Simulation summary

| Compound | Space group | Method | Remark | Energy of mixing from WTlOBr4 and WTlOI4 in the C2/m structure [meV/atom] |
|---|---|---|---|---|
| monoclinic WTlOI3Br | Cm | optB86b-vdW | doubtful: it includes the strain energy of another functional's geometry | 1.542 |